CeIrAl₄Sn₂ (P4/mmm, tetragonal); LDA; spin polarization around the Fermi energy 63.42 %; maximum local spin moment 0.790 μ_B
MnTiVO₄ (Cm, monoclinic); PBEsol; spin polarization around the Fermi energy -58.56 %; maximum local spin moment 4.146 μ_B